[the Boltzmann equation for a metal (on r2SCAN's electron-phonon coupling, with PBEsol's spin-orbit correction)] Nb2Sn [I4/mmm]: conduction-electron mean free path at 300 K calculated with r2SCAN plus any correction for spin-orbit interaction = 8.2 nm, resistivity due to phonon scattering at 300 K, calculated with the r2SCAN functional and any correction for spin-orbit interaction = 23.24 uOhm cm, ρ(300 K) for 8 nm × 8 nm wire (r2SCAN, SOC-corrected where applicable) = 33.7 uOhm cm, Drude relaxation time at 300 K (r2SCAN, with any spin-orbit correction) = 13.6 fs, ratio of the resistivity along the least conductive direction to that along the most conductive = 1.23, electron-phonon resistivity at 300 K along the direction of highest conductivity = 20.33 uOhm cm
[HSE] orthorhombic barium metaniobate [C222_1]: formation energy from the elements = -2.95 eV per atom
[Boltzmann equation in r2SCAN+U] CrO24P6Sb3 [R3]: relative contribution of phonon coherences to the lattice thermal conductivity at 300 K (BTE, r2SCAN+U) = 34.04 %, mean relative phonon linewidth at 300 K (r2SCAN+U) = 2.6 %
[HSEsol] Cs2P3 [Fmmm]: static dielectric constant κ = 7.7
[derived from AMSET without the carriers' screening of phonons (r2SCAN's bands fitted to HSE06's, with spin-orbit coupling), and from the phonons' Boltzmann equation (r2SCAN+rVV10)] AlTe [P63/mmc]: n-type zT_max at 600 K with κ_lat extrapolated from 300 K = 0.226
[Boltzmann equation in the hybrid HSE06] Sc3AsTe3 [P21/m]: relative weight of the Wigner coherence term in κ_lat at 300 K (BTE with the HSE06 hybrid functional) = 3.57 %, mode-averaged relative phonon linewidth ⟨Γ/ω⟩ (HSE06 + BTE, 300 K) = 1.32 %
[r²SCAN] ThMnSi2 [Cmcm]: net spin moment = 0.00 μB/atom
[fully quasi-harmonic phonons in HSE06 (with r2SCAN's k-mesh correction)] La3O6Y [R-3]: full-QHA orientation-averaged linear expansion coefficient α_L at 300 K with the HSE06 hybrid functional = 7.9 ppm/°C
[r²SCAN] Co2NV4 [Fd-3m]: crystallographic density D_x = 7.13 g/cm3, formation energy ΔE_cp relative to the most competing phases = 3 meV/atom, crystal binding energy relative to isolated atoms = 5.26 eV per atom, N(E_F) = 0.70 per eV per atom
[r²SCAN] L12 TaCo3 [Pm-3m]: modulus of rigidity = 91 GPa, E-modulus = 244 GPa
[ensemble Monte Carlo (on r2SCAN's valleys corrected by HSE06, with an input set by hand)] AgAs2LaZn [P3m1], bands: hse06, direction: fastest, kelvin: 300, field: 100, length: 50, mass: 0.4 (remark: with an input chosen by hand, with imaginary phonons left out, with the atoms held under strain): electron peak velocity v_peak = 0.55 10⁷ cm/s, E-field to attain 90% of max. electron velocity = 35 kV/cm, drop in electron drift velocity from its peak to its value at twice the peak field = 13 %, electron drift velocity at 100 kV/cm = 0.49 10⁷ cm/s, average electron energy at 100 kV/cm = 0.245 eV, transient electron drift velocity averaged over the initial 50 nm at 100 kV/cm = 0.72 10⁷ cm/s
[r2SCAN+rVV10] K2WO4 [C2/m]: formation energy from the elements = -2.39 eV per atom [experiment: formation enthalpy -1581 kJ/mol]
[r²SCAN] CaO6Ru2 [P-31m], (0001) face: surface energy per unit area = 0.86 J/m^2
[r²SCAN] ScZr2N3 [C2/m]: volume = 11.8 Å3/atom
[r²SCAN] ScNb2O6 [P21/c]: volume = 11.9 Å3/atom
[r2SCAN+rVV10] HfLaRh [Pnma]: formation energy from the elements = -0.54 eV per atom